First-principles data

Na₂PdH₄ (I4/mmm)
functional: DFT-r2SCAN
electron effective mass mn* (density of states): 0.72 mₑ
effective DOS Nc (T = 300 K): 1.5e+19 cm^-3
CB1–CB2 separation: 3.95 eV
mh: 2.2 mₑ
mh* (DOS): 4.7 mₑ
Nv at 300 K: 2.6e+20 cm^-3

Cs₂KPaS₄ (P2/m)
functional: r2SCAN+rVV10 shifted to the HSE06 gap
static index of refraction (electronic only): 2.09
high-frequency relative permittivity: 4.37
index of refraction n for 589 nm light: 2.20
birefringence in the long-wavelength limit: 0.182
refractive-index anisotropy at 589 nm: 0.225
V-number: 12